CaYAu₂Ge₂ (space group P3̄m1) by DFT (r2SCAN) => bulk modulus 69 GPa
Nb₂MoSi₆ (space group C222) by DFT (r2SCAN) => bulk modulus 195 GPa
Ca3PbS4 (space group P4/mmm) by PET-OMat-S (machine-learned potential) => bulk modulus 55 GPa
BeCdHgTe₃ (space group P3m1) by PET-OMat-S (machine-learned potential) => bulk modulus 39 GPa
CaPdBi₂O₆ (space group R3) by SevenNet-l3i5 (machine-learned potential) => bulk modulus 94 GPa
EuPtSn₂Si (space group I4mm) by PET-OMat-S (machine-learned potential) => bulk modulus 76 GPa
WNi₂Au (space group P4/mmm) by MACE-MPA-0 (machine-learned potential) => bulk modulus 198 GPa
Ti₃ZnAlIn (space group I4/mmm) by DFT-PBEsol => bulk modulus 117 GPa
MgCdSi2Sb4 (space group I-4) by PET-OMAD-S (machine-learned potential) => bulk modulus 47 GPa
K₂ZrH₆ (space group P6̄2m) by hybrid DFT (HSE06) => bulk modulus 38 GPa
V₄Ni (space group C2/m) by DFT-PBEsol => bulk modulus 204 GPa
YSbO₃ (space group R3m) by DFT (LDA) => bulk modulus 78 GPa
NiCu₂Ag₂ (space group Cm) by PET-OMat-S (machine-learned potential) => bulk modulus 125 GPa
Y2Ti2GeSi (space group P4mm) by PET-OMat-S (machine-learned potential) => bulk modulus 83 GPa
La₄Pt₄I₃Br (space group Cm) by rVV10 => bulk modulus 31 GPa
YTaN₂O (space group Ima2) by DFT (r2SCAN) => bulk modulus 219 GPa